Calculated properties

| formula | space group | case | method | result |
|---|---|---|---|---|
| La-Zn-Al compound La<sub>5</sub>Zn<sub>4</sub>Al | P4/mmm | (101) face, 10.9 Å film | GGA-PBEsol | density of states within about 0.2 eV of the Fermi level 0.988 states/eV per atom |
| palladium silver silicide (Pd<sub>5</sub>AgSi) | P4/mmm | point defect Au<sub>Pd</sub> (12-fold site), 1 in 20 | HSE | density of states within about 0.4 eV of the Fermi level 0.267 states/eV per atom |
| Ca3Pd4Al4 | I-42m | neutral Pd vacancy, 33-atom cell, from the pure elements | r²SCAN | formation energy 2.00 eV |
| zirconium tantalum oxide (ZrTaO<sub>4</sub>) | P-1 | point defect Ti<sub>Zr</sub>, 1 in 6 | GGA-PBEsol | density of states within about 0.4 eV of the Fermi level 0.399 states/eV per atom; spin polarisation near the Fermi level 0.78 %; largest spin moment on one atom 0.522 μB |
| platinum sulfide (PtS<sub>2</sub>) | Pbca | 2D form, 4 layers | sX-LDA | electron affinity 4.09 eV |
| zeta-Cu<sub>10</sub>Sn<sub>3</sub> | P6<sub>3</sub>/m | point defect Mn<sub>Cu</sub> (site 1 of 4), 1 in 20 | LDA | density of states within about 0.4 eV of the Fermi level 0.294 states/eV per atom; spin polarisation near the Fermi level -23.07 %; net spin moment of the cell 3.658 μB; largest spin moment on one atom 3.355 μB |
| CuAu-type NiPt | - | point defect Mo<sub>Ni</sub>, 1 in 16 | r²SCAN | lattice constant a 2.708 Å; lattice constant c 3.614 Å; mean distance from the doped site to its 12 nearest neighbours 2.666 Å; change in volume per atom 1.009 % |
| MnPd8 | I4/mmm | (110) surface, 11.6 Å film | WC | magnetic moment 0.54 μB per atom |